Formula, Symmetry, System, Theory, Result
Lu2Rh2Sb, Immm, -, DFT-PBEsol, average DOS within approximately ±0.2 eV of the Fermi level 0.430 states/eV per atom; G_Hill 39.65 GPa; Young's modulus E in the Hill approximation 107.9 GPa; intraband plasma frequency ωp (isotropic average) 3.859 eV; orientationally averaged ρλ figure of merit 18.33 10⁻¹⁶ Ω m²; ν (Hill average) 0.360
tetragonal Sc3Pd2Ni, P4/mmm, "-3% [110] uniaxial strain, lateral dimensions fixed", DFT (LDA), "average DOS within approximately ±0.2 eV of the Fermi level 0.630 states/eV per atom; σ (uniaxial, tension positive) -6.218 GPa"
orthorhombic ZnPt2In, Pmm2, under biaxial strain of +0.5% in the (010) plane, rMS-RPBEl, average DOS within approximately ±0.2 eV of the Fermi level 0.267 states/eV per atom; average Fermi velocity 10.50 10⁵ m/s; E(ε) − E(0) 0.650 meV per atom; average in-plane stress (tensile positive) 1.184 GPa
dhcp palladium, P63/mmc, "+1.6% [11-20] uniaxial strain, lateral dimensions fixed", vdW-DF-cx, "average DOS within approximately ±0.2 eV of the Fermi level 2.211 states/eV per atom; average Fermi velocity 2.309 10⁵ m/s; E(ε) − E(0) 2.941 meV per atom; σ (uniaxial, tension positive) 3.870 GPa"